The band of the rock of CH3 bonded to C (mixed with the C-C stretch of CH3 bonded to C; symmetric N-C stretch of CH2 bonded to C and N; the 3rd highest in wavenumber of 7 such; one mode per cell) at the reacting site after the step O-H* + Hf(NEt2)4 → O-Hf(NEt2)3* + HNEt2 on OH-terminated α-cristobalite SiO2(101) with 4.9 single Si-OH groups per nm² (1.6 nm² cell) was studied in PBEsol (remark: not checked against measurements; the product may have lower forms; rough, from few k-points), where its infrared band strength per cell, summed over the two in-plane axes equals 45 km/mol.